Calculated properties

We ran ωB97M-V/SMD//B3LYP-D4 on the initial TS of Si–Si bond oxidation in SiH2(SiH3)–SiH3 (silicon cluster model) by H2O2 in aqueous solution (1 further explicit water, etchant at 1 mol/L, multistep oxidation; at this point: Si-O forms) and found that its Si-Si Wiberg bond order (bond to the leaving group) is 0.99, its intrinsic atomic orbital charge on the central Si is 0.19 e and its intrinsic atomic orbital charge on the leaving Si is 0.47 e.
When vacancy-mediated migration of Au in zirconium(IV) carbide in Fm-3m (on C's site, paired with a vacancy of C) is calculated with PBEsol on r2SCAN geometries (remark: not checked against measurements; activation energies built on it missed their lab check), the migration barrier (in all three dimensions) is 3.38 eV and the top of the highest hop in which the guest moves (above the lowest guest-vacancy pair) is 2.27 eV.
When V_O defect in the interface region of SiO2 on Si(110) (2.4 Å into the amorphous SiO2 from interface 1, at a site bonded to 2 Si) is calculated with DFT-HSE06 (remark: one site in one model; one charge is only metastable; this method missed its lab check), the transition level above valence band of Si (+1/0) is -2.28 eV, the transition level below conduction band of Si (+1/0) is 3.41 eV, the transition level above valence band of amorphous SiO2 (+1/0) is 1.26 eV and the transition level below conduction band of amorphous SiO2 (+1/0) is 6.22 eV.
We ran r2SCAN+rVV10 on single Cr atom on freestanding 1H-WS2 monolayer with two adjacent S column vacancies (four S atoms missing) (at the transition state for passing through) and found that its Hirshfeld moment of Cr is 1.71 μB and its net spin moment is 2 μB.
When the recoil ejection of Hf from the surface of hydroxylated monoclinic HfO2(001), with 7.6 bridging OH per nm², then modified (OH replaced by F: 5.7 per nm²) (kick along the outward normal to the Hf atom, which has 4 Hf-O and 2 Hf-F bonds to the surface and lies 1.16 Å below the highest atom, 1.06 nm² cell at 0 K, one trajectory after a recoil of 21.52 eV, the departing fragment being the kicked atoms with any ligands that hung on them, less any that have broken away) is calculated with r2SCAN molecular dynamics (remark: may be off, as the trajectory didn't conserve energy well), the greatest force pulling the departing fragment back is 7.64 eV/Å and the rise of the departing fragment at the greatest force is 2.74 Å.
When the N-N pair (N_O–N_O) in hexagonal lanthanum sesquioxide (charge +2, spin 1, on the O site with 6 La at a mean 2.73 Å and the O site with 4 La at a mean 2.39 Å, about Cs symmetry, nucleus: La with 5 O at 2.28 to 2.66 Å and 2 N at 2.47 to 3.04 Å, 3.04 Å from the atom with the most spin, mean of 2 alike) is calculated with r2SCAN on HSE06 geometries, the net spin on the atom (in its Voronoi cell) is 0.053 electrons.
When the ligand transfer F* + HBr → Br* + HF, which hands Br to a top In atom (originally bonded to 6 F) on (01-12) surface of InF3 (1.17 nm² cell) is calculated with r2SCAN+rVV10, the length of the new Br-In bond in the product is 2.69 Å.
When an O atom (bonded to 2 Si at 1.59 to 1.66 Å with an angle of 167°; 2.6 Å from the defect's centre; 0.3 Å into the amorphous Si2N2O from the interface) at an O vacancy (charge 0; 0.1 Å into the Si from the interface) in a stack of Si2N2O/Si(001) stack is calculated with PBEsol ΔSCF on HSE06 geometries (remark: atoms' shifts narrowly missed their lab check; one small model of the interface), the core-level O 1s binding-energy shift (relative to the same atom without the defect) is -0.22 eV, the initial-state part of the O 1s shift (relative to the same atom without the defect) is -0.09 eV and the final-state (screening) part of the O 1s shift (relative to the same atom without the defect) is -0.13 eV.
We ran r2SCAN+rVV10 on polar orthorhombic (Pca21) Hf0.5Zr0.5O2 with Sc on 3.12% of the cation sites and H on 1.56% of the anion sites (stress-free, one quasi-random Zr16Hf15ScO63H cell, uniform polarization reversal with the polar and spacer layers swapping roles) (remark: not checked against measurements) and found that its energy of the reversed state relative to the start, with the dopants left in place is 9.4 meV per formula unit and its spontaneous polarization (half the charge switched along c) is 52.9 μC/cm².
We ran PBEsol on rescaled r2SCAN geometries on the substitutional Cu-P pair (both on Mo sites) in molybdenum in Im-3m (108-site supercell, 4.45 Å apart, on lattice sites 4.46 Å apart, sharing 2 host neighbours) (remark: the same calculation in r2SCAN missed its lab check on indium's pairs in Cu and Ag; may not be converged with the k-mesh) and found that its binding energy (positive if they attract) is 0.015 eV.
We ran HISS on Cu on Al's site in rhombohedral LaAlO3 in R-3c (net spin 1 μB at charge +1 and 2 μB at charge 0) (remark: such values missed their lab check) and found that its effective phonon energy (charge +1, along the +1/0 configuration coordinate) is 42 meV, its relaxation energy (charge 0, from the geometry of charge +1) is 1.06 eV, its Huang Rhys factor (charge 0, from the geometry of charge +1) is 20, its effective phonon energy (charge 0, along the +1/0 configuration coordinate) is 46 meV and its emission width at 0 K (electron capture at charge +1) is 0.59 eV.
We ran DFT-r2SCAN on a Ti substitutional on Al in ruthenium monoaluminide in Pm-3m (CsCl type structure, 108-site supercell) and found that its Bader charge of Ti is 1.47 e, its shortest Ti-Ru distance is 2.61 Å, its displacement of Ti off the lattice site is 0.00 Å, its coordination number of Ti is 8, its relaxation volume is 2.4 Å³ and its isotropic value of the elastic dipole tensor is 3.4 eV.
When the reaction [Ru(C10H12N2O8)(H2O)]⁻(aq) ⇌ [Ru(C10H12N2O8)(OH)]²⁻(aq) + H⁺(aq) (ligand, in any protonation state: ethylenediaminetetraacetate) is calculated with r2SCAN-D4/SMD//B3LYP-D4 with 12 explicit outer waters (remark: the same calculation in ωB97M-V/SMD missed its lab check; the method's mean absolute error on like measurements is 2.6 log units; a structure keeps a stray imaginary mode), the pKa at 25 °C is 6.1.
When interstitial H in amorphous In-W oxide (In:W = 5:1) (mean over sites) is calculated with HSE06 (relaxed in HSE06) + transition-state theory with r2SCAN prefactors (remark: a learned potential made the glass; not checked against measurements; in r2SCAN it would probably ionise first at some sites), the log10 of the lowest-barrier hop's rate per second (charge -1, H moves among the metals, at 100 °C) is 4.1, the log10 of the lowest-barrier hop's rate per second (charge -1, H moves among the metals, at 250 °C) is 6.6 and the log10 of the lowest-barrier hop's rate per second (charge -1, H moves among the metals, at 400 °C) is 8.0.
We ran LAK on r2SCAN geometries on an In atom (bonded to 5 O; 3.89 Å from the defect) at an O vacancy (charge 0; the missing O was bonded to 2 Ga and 1 Zn; nearest metals Ga at 1.3 Å, Ga at 1.5 Å, Zn at 3.1 Å, Ga at 3.9 Å and In at 3.9 Å) in low-density amorphous structure of InGaZnO4 at 5.24 grams per cubic centimetre (remark: such values missed their lab check, which had only other elements; a learned potential made the glass) and found that its quadrupole coupling C_Q of ¹¹⁵In is 128 MHz.
When H3PO4-mediated Si–N bond cleavage in the Si(NHSiH3)F2-NHSiH3 cluster model of SiN_x in water (3 further explicit waters, etchant at 1 mol/L, associative path) is calculated with ωB97M-V/SMD//B3LYP-D4 (remark: this method missed its lab check), the Gibbs energy of the first intermediate relative to the separated reactants (adduct, 25 °C) is 27.8 kJ/mol.
When crystalline AlSb (F-43m) containing 6.25 Ge_Sb impurities per hundred Sb sites (1.1×10²¹ cm⁻³) (periodic array of neutral dopants, at the undoped r2SCAN+rVV10 lattice, no spin-orbit coupling) is calculated with HSE06 on r2SCAN geometries (remark: not checked against measurements), the energy of the conduction valley at L relative to the band edge (undoped host) is 0.191 eV, the change on doping in the energy of the conduction valley at L relative to the band edge is -0.013 eV, the energy of the conduction valley at Γ relative to the band edge (undoped host) is 0.524 eV and the change on doping in the energy of the conduction valley at Γ relative to the band edge is -0.045 eV.
When the reaction Mn(NH2)(CO)3(g) + e⁻ → Mn(CO)3⁺(g) + NH2(g) + 2e⁻ is calculated with CCSD(T)//ωB97X-D3(BJ) (remark: not checked against measurements; some of this molecule's thresholds have a large triples correction), the thermochemical threshold energy at 0 K is 10.38 eV.
When one impact of a neutral 25 eV Ar atom on Si(100)-(2×1), with one OH and one H on each dimer, and every OH on the same side of the row (incident along the normal, aimed at a point 0.1 Å from the highest Si atom, on a line that passes 0.97 Å from H 2.0 Å above the top and 0.73 Å from O 1.5 Å above the top, slab at 0 K, depths below the host's highest atom, negative above it) is calculated with r2SCAN molecular dynamics (remark: the total energy wasn't well conserved; one trajectory, not a mean), the kinetic energy of the slab (at 1.2 fs) is 0.00 eV, the kinetic energy of the slab (at 7.1 fs) is 0.00 eV, the kinetic energy of the slab (at 13 fs) is 0.07 eV, the kinetic energy of the slab (at 20.3 fs) is 2.98 eV, the kinetic energy of the slab (at 21.4 fs) is 4.09 eV and the kinetic energy of the slab (at 29.2 fs) is 13.28 eV.
When aqueous-phase Si–P bond scission in the cluster model Si(OH)3–PH2 of P-doped Si, etchant OH⁻ (3 further explicit waters, etchant at 1 mol/L, associative path) is calculated with LC-ωPBE-D3(BJ)/SMD//B3LYP-D4 (remark: this method missed its lab check), the Gibbs energy barrier at 25 °C (largest rise from the reactants or any minimum reached first) is 54.4 kJ/mol and the log10 of the Eyring rate per bond in s⁻¹ (25 °C, 1 mol/L of etchant) is 3.3.
When Ge on Si's site next to interstitial Cu in alpha-quartz SiO2 in P3221 (charge 0, spin 1/2, about C1 symmetry, nucleus: O with 1 Si at 1.61 Å, 1 Cu at 1.93 Å and 1 Ge at 2.09 Å, 1.93 Å from the atom with the most spin) is calculated with DFT-HSE06 (remark: this charge is never the stable one), the principal ¹⁷O hyperfine value (smallest in size) is -147 MHz, the principal ¹⁷O hyperfine value (middle in size) is -148 MHz, the principal ¹⁷O hyperfine value (largest in size) is -241 MHz and the core-polarization part of the isotropic ¹⁷O hyperfine coupling is 24.5 MHz.
When the reaction SiH4(g) → SiH3* + H* (dissociative adsorption; SiH3 goes to the In atom and H to the N atom) at two top atoms that face each other across a trough (bare In and bare N) on clean InN (10-10) (1.61 nm² cell) is calculated with HSE06-D3(BJ)//r2SCAN+rVV10 (remark: r2SCAN+rVV10 missed its lab check on barriers; a lower path may exist; other bonds change too; the product isn't quite the equation's), the reverse barrier is 1.09 eV.
When an O atom (bonded to 2 Si and Ge of the surface) of reacted O2 (split into O (on Si) and O (on Ge and Si)) on pristine Si0.5Ge0.5(100) with buckled dimers in a p(2×2) arrangement (coverage 0.82 per nm²) is calculated with r2SCAN+rVV10 (remark: one random arrangement of the alloy; other products may be lower), the shortest bond length O-Si (to the surface) is 1.73 Å, the longest bond length O-Si (to the surface) is 1.80 Å, the bond length O-Ge (to the surface) is 1.91 Å and the height above the adsorbate-free surface's top heavy atom is -2.1 Å.
When a single Al adatom at a close-packed step of Ir(100) is calculated with transition-state theory on PBEsol with r2SCAN+rVV10's prefactor (remark: the same calculation in r2SCAN+rVV10 missed its lab check on barriers), the rate per path of descending the step by a hop (25 °C) is 1.5e-11 s⁻¹, the rate per path of descending the step by a hop (100 °C) is 9e-07 s⁻¹, the rate per path of descending the step by a hop (250 °C) is 0.25 s⁻¹ and the rate per path of descending the step by a hop (400 °C) is 260 s⁻¹.